First-principles data

Calculations on neutral oxygen in an interstitial position (O_{i}) in Zr5N2 (#2) (28-atom cell, N-rich) with r2SCAN+D3(BJ)-ATM yield a formation energy of -5.65 eV. Calculations on the (100) facet of RhNiCu2 (#119) (3.6 Å film) with PET-OMat-S (machine-learned potential) yield a surface energy of 1.83 J/m2. With r2SCAN meta-GGA, we obtain for a tin atom occupying an arsenic lattice site (Sn_{As}) (site 2 of 2) in ordered AlP0.5As0.5 (#21) (1 in 18) (remark: doubtful) a net spin moment of the cell of 1 μB and a largest spin moment on one atom of 0.181 μB. Calculations on fcc Ir (#225) with rev-vdW-DF2 yield a density of states within about 0.4 eV of the Fermi level of 0.968 states/eV per atom. With r2SCAN meta-GGA, we obtain for a (010) film of RuIrCo3 (about 7 Å thick (on the ordered crystal's own axes), with Mn for the outermost Co) a net magnetic moment of 2.00 μB/atom. With r2SCAN meta-GGA, we obtain for Ta4ReMo2Ir (#47) a calculated band gap of 0.00 eV. Calculations on a cadmium atom occupying a silver lattice site (Cd_{Ag}) in Ni3AgCu4 (#25) (1 in 4) with GGA-PBEsol yield a density of states within about 0.4 eV of the Fermi level of 0.957 states/eV per atom and a largest spin moment on one atom of 0.000 μB. With GGA-PBEsol, we obtain for a neutral tungsten vacancy defect (Vac_{W}) in Zr2WSi2 (#127) (30-atom cell) a density of states within about 0.4 eV of the Fermi level of 0.415 states/eV per atom.